According to DFT-r2SCAN, intermetallic TiCo$_2$Pt (space group P4/mmm) (ε$_{biax}$ = -0.75% in the (001) plane) (remark: doubtful) has a strain perpendicular to the (001) plane of 0.798 %. At the PET-OMAD-S (machine-learned potential) level, In3Al2N2P3 (space group R3m) (+2.4% uniaxial strain along [1-100], other dimensions held) (remark: without LO-TO splitting) shows a top zone-centre optical mode of 682 1/cm.